First-principles data

crystal & system & theory & remark & result \\
\hline
cubic SrTiO3 (Pm-3m) with Y on 6.25% of the Sr sites (1.0×10²¹ cm⁻³) & periodic array of neutral dopants, at the undoped r2SCAN lattice, no spin-orbit coupling & LAK on r2SCAN geometries & not checked against measurements; forms that distort the whole host were lower & Fermi level above the conduction band edge (undoped host with as many electrons in rigid bands) 0.147 eV; density of states at the Fermi level (undoped host with as many electrons in rigid bands) 1.3e+22 per eV per cm³ \\
bulk InSb (F-43m) in which 1.56% of the indium sites are occupied by silicon (impurity density 2.3×10²⁰ cm⁻³) & periodic array of neutral dopants, at the undoped r2SCAN+rVV10 lattice, no spin-orbit coupling & TASK on r2SCAN geometries & not checked against measurements; the sampled k-points may miss some valleys & Fermi level above the conduction band edge (undoped host with as many electrons in jellium) 0.898 eV \\
2H-WSe2 (P63/mmc) with Cl on 2.08% of the Se sites (6.7×10²⁰ cm⁻³) & bulk layered crystal, periodic array of neutral dopants, at the undoped r2SCAN+rVV10 lattice, no spin-orbit coupling & TASK on r2SCAN+rVV10 geometries & not checked against measurements; the sampled k-points may miss some valleys & Fermi level above the conduction band edge (undoped host with as many electrons in jellium) 0.131 eV \\
Sb-doped Si$_{3}$Ge (P-4m2, 1.04% of Si sites substituted, 3.8×10²⁰ cm⁻³) & ordered alloy, periodic array of neutral dopants, site beside 2 Si and 2 Ge, at the undoped r2SCAN lattice, site symmetry mm2, no spin-orbit coupling & LAK on r2SCAN geometries & not checked against measurements; another form is close in energy, and other methods may prefer it & Fermi level above the conduction band edge (undoped host with as many electrons in rigid bands) 0.268 eV; density of states at the Fermi level (undoped host with as many electrons in rigid bands) 3.2e+21 per eV per cm³ \\